## C18H28FeN14O2Se2 (P-1)
r²SCAN and r²SCAN+rVV10 results
optical dielectric constant: 3.07
optical index n: 1.75
n_max − n_min: 0.186
reflectance R (hν < E_g): 0.075
clamped-ion polarisability: 60.5 Å³ per formula unit
highest polar longitudinal optical phonon frequency: 3648 cm-1

## BaAl4Se7 (Pc)
DFT-HSE06 results
optical dielectric constant: 5.27
optical index n: 2.29
n_max − n_min: 0.043
reflectance R (hν < E_g): 0.154
clamped-ion polarisability: 44.0 Å³ per formula unit

## CoO₆SbSr₂ (C2/m)
r²SCAN+U and HSE06 results
optical dielectric constant: 4.58
ionic permittivity: 17.9
optical index n: 2.14
n_max − n_min: 0.186
reflectance R (hν < E_g): 0.132
clamped-ion polarisability: 16.1 Å³ per formula unit

## Cs₃Mo₂Cl₉ (cesium molybdenum chloride) (P6₃/mmc)
r²SCAN+U+rVV10 and HSE06 results
optical dielectric constant: 3.05
ionic permittivity: 2.23
optical index n: 1.75
n_max − n_min: 0.083
reflectance R (hν < E_g): 0.074
clamped-ion polarisability: 39.6 Å³ per formula unit

## CaCuScTe2Se (Cmcm)
DFT-r2SCAN results
optical dielectric constant: 10.2
ionic permittivity: 12.4
optical index n: 3.19
n_max − n_min: 0.212
reflectance R (hν < E_g): 0.273
clamped-ion polarisability: 26.6 Å³ per formula unit

## pyrochlore F₃Fe
DFT-HSE06 results
optical dielectric constant: 2.11
optical index n: 1.45
n_max − n_min: 0.000
reflectance R (hν < E_g): 0.034
clamped-ion polarisability: 4.47 Å³ per formula unit
experiment: F3Fe (rhombohedral, R-3c): refractive index 1.54 (single crystal, at 525 nm)

## GaPO3Se (P1)
DFT-r2SCAN results
optical dielectric constant: 3.21
ionic permittivity: 2.51
optical index n: 1.79
n_max − n_min: 0.283
reflectance R (hν < E_g): 0.080
clamped-ion polarisability: 10.8 Å³ per formula unit

## triclinic CoO₆V₂
r²SCAN+U and HSE06 results
optical dielectric constant: 5.12
ionic permittivity: 10.0
optical index n: 2.26
n_max − n_min: 0.184
reflectance R (hν < E_g): 0.150
clamped-ion polarisability: 13.7 Å³ per formula unit

## FeIn2AlO6 (R3)
r²SCAN+U and HSE06 results
optical dielectric constant: 4.29
ionic permittivity: 10.5
optical index n: 2.07
n_max − n_min: 0.075
reflectance R (hν < E_g): 0.122
clamped-ion polarisability: 13.5 Å³ per formula unit

## BiO₆SbV (C2/c)
r²SCAN+U and HSE06 results
optical dielectric constant: 5.28
optical index n: 2.30
n_max − n_min: 0.125
reflectance R (hν < E_g): 0.155
clamped-ion polarisability: 16.3 Å³ per formula unit
highest polar longitudinal optical phonon frequency: 747 cm-1

## LiBaH3 (Pm-3m)
DFT-r2SCAN results
optical dielectric constant: 4.49
ionic permittivity: 9.25
optical index n: 2.12
n_max − n_min: 0.000
reflectance R (hν < E_g): 0.129
clamped-ion polarisability: 8.21 Å³ per formula unit

## Ba3Hf2ZrO9 (P-3m1)
DFT-r2SCAN results
optical dielectric constant: 4.39
ionic permittivity: 37.7
optical index n: 2.09
n_max − n_min: 0.000
reflectance R (hν < E_g): 0.125
clamped-ion polarisability: 27.9 Å³ per formula unit

## BaAg2SnSeS3 (P1)
r²SCAN and r²SCAN+rVV10 results
optical dielectric constant: 6.39
ionic permittivity: 5.63
optical index n: 2.53
n_max − n_min: 0.249
reflectance R (hν < E_g): 0.188
clamped-ion polarisability: 31.3 Å³ per formula unit

## Ca₃O₆Te (R3̄)
DFT-HSE06 results
optical dielectric constant: 3.08
optical index n: 1.75
n_max − n_min: 0.022
reflectance R (hν < E_g): 0.075
clamped-ion polarisability: 13.7 Å³ per formula unit

## Ba₃CF₇O₃Sc (Cmcm)
DFT-r2SCAN results
remark: has imaginary modes
optical dielectric constant: 2.52
optical index n: 1.59
n_max − n_min: 0.083
reflectance R (hν < E_g): 0.052
clamped-ion polarisability: 18.5 Å³ per formula unit
highest polar longitudinal optical phonon frequency: 1605 cm-1

## Ba₃SrNb₂O₉ (barium strontium niobium oxide) (P3̄m1)
DFT-r2SCAN results
remark: has imaginary modes
optical dielectric constant: 4.23
optical index n: 2.06
n_max − n_min: 0.082
reflectance R (hν < E_g): 0.119
clamped-ion polarisability: 29.1 Å³ per formula unit
highest polar longitudinal optical phonon frequency: 827 cm-1

## Cs₂PtC₂ (cesium platinum carbide) (P3̄m1)
DFT-HSE06 results
optical dielectric constant: 5.26
optical index n: 2.29
n_max − n_min: 1.080
reflectance R (hν < E_g): 0.154
clamped-ion polarisability: 20.5 Å³ per formula unit

## AsMnO₆Pd (C2/c)
r²SCAN+U and HSE06 results
optical dielectric constant: 6.45
ionic permittivity: 7.94
optical index n: 2.54
n_max − n_min: 0.342
reflectance R (hν < E_g): 0.189
clamped-ion polarisability: 14.0 Å³ per formula unit

## BaZn₂F₆ (barium zinc fluoride) (P3̄1m)
DFT-r2SCAN results
optical dielectric constant: 2.21
ionic permittivity: 6.64
optical index n: 1.49
n_max − n_min: 0.007
reflectance R (hν < E_g): 0.038
clamped-ion polarisability: 9.56 Å³ per formula unit

## GeRuS (Pmn21)
DFT-r2SCAN results
optical dielectric constant: 18.3
ionic permittivity: 10.1
optical index n: 4.28
n_max − n_min: 0.501
reflectance R (hν < E_g): 0.386
clamped-ion polarisability: 9.73 Å³ per formula unit

## Ba₃BiP (barium bismuth phosphide) (Pnma)
DFT-HSE06 results
optical dielectric constant: 7.65
optical index n: 2.76
n_max − n_min: 0.085
reflectance R (hν < E_g): 0.220
clamped-ion polarisability: 35.5 Å³ per formula unit

## NOSe₂Y₃ (C2/m)
DFT-r2SCAN results
optical dielectric constant: 5.92
ionic permittivity: 8.94
optical index n: 2.43
n_max − n_min: 0.082
reflectance R (hν < E_g): 0.174
clamped-ion polarisability: 21.6 Å³ per formula unit

## AlAsGa₂Se₃ (Cm)
r²SCAN and r²SCAN+rVV10 results
optical dielectric constant: 7.32
ionic permittivity: 2.89
optical index n: 2.71
n_max − n_min: 0.064
reflectance R (hν < E_g): 0.212
clamped-ion polarisability: 27.3 Å³ per formula unit

## BaCa2V2O8 (R-3)
DFT-r2SCAN results
optical dielectric constant: 3.69
ionic permittivity: 9.27
optical index n: 1.92
n_max − n_min: 0.016
reflectance R (hν < E_g): 0.099
clamped-ion polarisability: 20.0 Å³ per formula unit

## GeS₄Si (I4̄)
DFT-HSE06 results
optical dielectric constant: 4.94
optical index n: 2.22
n_max − n_min: 0.033
reflectance R (hν < E_g): 0.144
clamped-ion polarisability: 18.9 Å³ per formula unit

## Ba₃SrRu₂O₉ (barium strontium ruthenium oxide) (C2/c)
r²SCAN and HSE06 results
optical dielectric constant: 4.45
ionic permittivity: 18.7
optical index n: 2.11
n_max − n_min: 0.095
reflectance R (hν < E_g): 0.127
clamped-ion polarisability: 29.8 Å³ per formula unit

## CsO₁₂P₃Th₂ (C2/c)
DFT-r2SCAN results
optical dielectric constant: 3.20
optical index n: 1.79
n_max − n_min: 0.054
reflectance R (hν < E_g): 0.080
clamped-ion polarisability: 25.4 Å³ per formula unit
highest polar longitudinal optical phonon frequency: 1181 cm-1

## CIPS (CuInP2S6) (Cc)
r²SCAN and r²SCAN+rVV10 results
optical dielectric constant: 6.43
ionic permittivity: 3.32
optical index n: 2.54
n_max − n_min: 0.541
reflectance R (hν < E_g): 0.189
clamped-ion polarisability: 32.4 Å³ per formula unit

## FMnO₃Sr₂ (P4/nmm)
DFT-HSE06 results
optical dielectric constant: 3.65
optical index n: 1.91
n_max − n_min: 0.170
reflectance R (hν < E_g): 0.098
clamped-ion polarisability: 10.8 Å³ per formula unit

## CoNaO₄P (P2₁/c)
DFT-HSE06 results
optical dielectric constant: 2.43
optical index n: 1.56
n_max − n_min: 0.015
reflectance R (hν < E_g): 0.048
clamped-ion polarisability: 7.46 Å³ per formula unit

## AlAs₂LiO₇ (C2)
DFT-r2SCAN results
optical dielectric constant: 3.08
ionic permittivity: 7.17
optical index n: 1.75
n_max − n_min: 0.024
reflectance R (hν < E_g): 0.075
clamped-ion polarisability: 11.6 Å³ per formula unit

## FeO₇SbY₂ (Imma)
r²SCAN+U and HSE06 results
optical dielectric constant: 4.20
ionic permittivity: 17.6
optical index n: 2.05
n_max − n_min: 0.077
reflectance R (hν < E_g): 0.118
clamped-ion polarisability: 16.5 Å³ per formula unit